Simulation summary

Calculations on CuSi$_{2}$P$_{3}$ in Imm2 with PET-OMAD-S (machine-learned potential) yield a volume per atom of 17.7 Å^3/atom.
Calculations on Zn$_{3}$Rh$_{2}$Ni in P4/mmm with BEEF-vdW yield a theoretical energy gap of 0.00 eV.
Calculations on AuCs$_{5}$O$_{2}$Se in P4/mmm with PBEsol (remark: doubtful) yield a hole effective mass (harmonic mean over directions) of 1.655 m_0.
With AM05, we obtain for In$_{2}$Pd in P4/mmm a formation energy of -0.36 eV/atom.
With HSE06+D3(BJ), we obtain for In$_{4}$TeSe$_{2}$S in Cm ((100) in-plane biaxial strain of -4.5%) a frequency of the lowest Γ-point optical mode (negative values denote imaginary frequencies) of 40.19 cm⁻¹.
With LAK, we obtain for PtAlLa$_{2}$Ge$_{2}$ in Pc (remark: doubtful: it includes the strain energy of another functional's geometry) a ΔH$_{mix}$ relative to LaAlGe (I41md) and LaPtGe (I41md) of 21.05 meV/atom.
With HSE06+D3(BJ), we obtain for AuPSeS in P1 a formation energy of -0.06 eV/atom.
Calculations on SrSn3S4 in R-3m with LDA yield a volume per atom of 24.4 Å^3/atom.
Calculations on Au2Cu3 in I4/mmm (at 3 GPa) with OFR2 yield a N(E) within ~0.2 eV of E$_{F}$ of 0.288 states/eV per atom.
With PBEsol, we obtain for ZnGaZr$_{4}$C$_{2}$ in P$\bar{6}$m2 a frequency of the lowest Γ-point optical mode (negative values denote imaginary frequencies) of 51.08 cm⁻¹.
With HSE06, we obtain for Al$_{4}$CuAg$_{2}$ in P4/mmm a theoretical energy gap of 0.00 eV.
With MACE-MPA-0 (machine-learned potential), we obtain for Ta$_{2}$PbO$_{6}$ in P4/mmm a bulk modulus K of 194 GPa.
Calculations on CuRu$_{2}$Ta in I$\bar{4}$m2 (lattice fixed to that of TaRu$_{2}$Pt) with r2SCAN-L yield a net magnetization of 0.33 μB/atom.
Calculations on Ga$_{3}$Y$_{6}$Zn$_{2}$Si in I4mm (lattice fixed to that of Mg$_{2}$Y$_{6}$Ga$_{3}$Si) with SevenNet-l3i5 (machine-learned potential) (remark: without LO-TO splitting) yield a maximum zone-center phonon frequency (no LO-TO splitting) of 177 cm⁻¹.
Calculations on Ge2STeSe2 in Cm with LDA (remark: doubtful: it includes the strain energy of another functional's geometry) yield a formation energy of -0.11 eV/atom.
Calculations on MnCaF$_{6}$ in R$\bar{3}$ with HSE06 (remark: doubtful: two programs disagree under PBEsol) yield a frequency of the lowest Γ-point optical mode (negative values denote imaginary frequencies) of 56.43 cm⁻¹.